Crystal	Space group	Case	Method	Remark	Result
Fe3Ru3Al4Si6	P-4n2	temperature: 300	HSE	-	lattice thermal conductivity along the most conductive direction at 300 K from the Boltzmann transport equation with HSE06 8.73 W/m·K; isotopically pure mean κL at 300 K (HSE06, BTE) 8.47 W/m·K; four-phonon scattering fraction for heat-carrying phonons at 300 K (BTE, HSE06) 3.5 %; phonon mean-free-path at a normalised accumulated thermal conductivity of 0.5 at 300 K (Peierls–Boltzmann equation, HSE06) 73.4 nm; κ_lat (a axis, 300 K, HSE06 BTE) 8.73 W/m·K; lattice thermal conductivity κb at 300 K from HSE06 BTE calculations 8.73 W/m·K
FeAlO3	R3c	temperature: 300	HSE	without scattering by spins	lattice thermal conductivity along the most conductive direction at 300 K from the Boltzmann transport equation with HSE06 17.88 W/m·K; isotopically pure mean κL at 300 K (HSE06, BTE) 16.91 W/m·K; κ_lat (a axis, 300 K, HSE06 BTE) 16.35 W/m·K; lattice thermal conductivity κb at 300 K from HSE06 BTE calculations 16.35 W/m·K; phonon thermal conductivity along c at 300 K from Boltzmann transport calculations with the HSE06 hybrid functional 17.88 W/m·K
Ni(BrO3)2	P2_1	temperature: 300	HSE	without scattering by spins	lattice thermal conductivity along the most conductive direction at 300 K from the Boltzmann transport equation with HSE06 1.20 W/m·K; isotopically pure mean κL at 300 K (HSE06, BTE) 0.96 W/m·K; κ_lat (a axis, 300 K, HSE06 BTE) 1.11 W/m·K; lattice thermal conductivity κb at 300 K from HSE06 BTE calculations 0.58 W/m·K; phonon thermal conductivity along c at 300 K from Boltzmann transport calculations with the HSE06 hybrid functional 1.19 W/m·K
BeB2S4	Pc	-	HSE	-	lattice thermal conductivity along the most conductive direction at 300 K from the Boltzmann transport equation with HSE06 59.22 W/m·K